Simulation summary

amorphous InGaZnO4 of low density (5.24 g/cm³), Zn atom (bonded to 4 O; 2.85 Å from the defect) at an O vacancy holding one H (charge -1; as H on metal; the missing O was bonded to 1 In, 1 Ga and 1 Zn; nearest metals Ga at 1.7 Å, Zn at 1.9 Å, Zn at 2.9 Å, In at 3.2 Å and In at 3.6 Å) by LAK on r2SCAN geometries (remark: such values missed their lab check; a learned potential made the glass; it may ionize in a larger cell; metals trap two of the electrons, and in HSE06 such forms are almost never as stable as charge +1; the sign means little, as η is near 1) => ⁶⁷Zn C_Q -29.4 MHz